First-principles data

## hexagonal Hf$_{3}$RuAl$_{3}$Si$_{2}$ (P$\bar{6}$2m)
r2SCAN meta-GGA results
enthalpy of formation: -0.69 eV per atom

## tetragonal LiSc$_{3}$Ru$_{2}$ (P4/mmm)
r2SCAN meta-GGA results
lightness in the CIE L*a*b* color space: 73
redness (a*): 4
CIE 1976 b* coordinate: 4
metric chroma C*$_{ab}$: 6

## AgGa(SeO3)2 (Pnma)
r2SCAN meta-GGA results
volume per atom: 13.2 A^3/atom

## hexagonal Mg$_{6}$In$_{2}$Ga (P$\bar{6}$2m)
r2SCAN meta-GGA results
electron occupation of the 4p subshell per gallium atom: 3.7
gallium 4p band centre (filled states only, Fermi level at zero): -2.49 eV

## monoclinic Ra$_{3}$Mg$_{2}$Sb$_{4}$ (C2/m)
r2SCAN+rVV10 results
density of states at the Fermi energy: 0.085 per eV per atom

## tetragonal SrLa$_{2}$Au$_{3}$ (P4/mmm)
r2SCAN meta-GGA results
hyperbolic spectral bandwidth Δ(ħω): 0.00 eV
average interband ε₂ between 800 and 2500 nm: 28

## monoclinic Na$_{4}$ThSe$_{4}$ (C2/m)
HSE06 hybrid DFT results
theoretical electronic band gap: 2.92 eV

## ZnGe2F6 (C2/c)
r2SCAN+rVV10 results
enthalpy of formation: -2.27 eV per atom

## orthorhombic RuPt$_{2}$ (Immm)
r2SCAN meta-GGA results
C$_{44}$: 130 GPa
C$_{55}$: 85.7 GPa
C$_{66}$: 130 GPa

## ScSbS3 (P21/m)
r2SCAN+rVV10 results
bandgap pressure coefficient α$_{P}$: -82.5 meV/GPa
theoretical dE_g/d ln V: 2.61 eV
theoretical direct-gap volume deformation potential a$_{V}$: 2.52 eV
modulus of hydrostatic compression: 31.7 GPa

## monoclinic LaCuMgS$_{3}$ (P2$_{1}$/m)
r2SCAN meta-GGA results
K/G: 1.84
compressional wave velocity: 5.18 km/s
shear wave velocity: 2.91 km/s
average sound velocity: 3.24 km/s
T$_{D}$: 353 K
theoretical minimum κ$_{L}$: 0.82 W m-1 K-1

## monoclinic C$_{12}$H$_{20}$CoN$_{6}$O$_{8}$S$_{2}$ (C2/m)
r2SCAN+rVV10 results
E$_{hull}$: 340 meV/atom
cohesive energy of the solid: 4.42 eV per atom
volumetric mass density: 1.65 g/cm^3